First-principles data

formula, system, functional, remark, result
*CH2N → *CH2 + *N over Mo(110), -, harmonic transition-state theory on rev-vdW-DF2, this method missed its lab check on barriers, "log10 of the forward rate constant in s⁻¹ at 200 °C 3.9; log10 of the forward rate constant in s⁻¹ at 300 °C 5.5; log10 of the forward rate constant in s⁻¹ at 400 °C 6.7; log10 of the reverse rate constant in s⁻¹ at 300 °C, per site at unit coverages -1.3"
gas-phase reaction AsEt3 + H2O → AsEt2(OH) + C2H6, -, transition-state theory on r2SCAN-D4//PBE0-D3(BJ), not checked against measurements; the barrier from the reactants' complex may be much higher, log10 k_eff (s⁻¹) per molecule at 100 Pa co-reactant pressure and 200 °C -23.4; log10 k_eff (s⁻¹) per molecule at 100 Pa co-reactant pressure and 300 °C -18.8; log10 k_eff (s⁻¹) per molecule at 100 Pa co-reactant pressure and 400 °C -15.5
neutral Ti atom interacting with a neutral Ru atom in vacuum, "lowest-lying state found, classical elastic scattering, repulsive part of the interaction, vs. relative kinetic energy", scalar-relativistic ωB97M-V, not checked against measurements, momentum-transport cross section for collisions at 100 eV 3.55 Å²; momentum-transport cross section for collisions at 300 eV 2.34 Å²; momentum-transport cross section for collisions at 1000 eV 1.34 Å²; momentum-transport cross section for collisions at 3000 eV 0.684 Å²
single Bi atom on freestanding pristine monolayer PtS2 in the 1T phase, -, HSE06+rVV10 on r2SCAN+rVV10 geometries, not checked against measurements, through-plane migration barrier across the sheet from the landing site 3.14 eV